First-principles data

Compound  Symmetry  Theory  Result
CaB₂O₂(OH)₄ (calcium metaborate dihydrate)  C2/c  DD-r2SCANH  excess of the least direct gap over the band gap by DD-r2SCANH 0.17 eV
Hf₂PdN(111)  P4/nmm  r²SCAN  work function 3.56 eV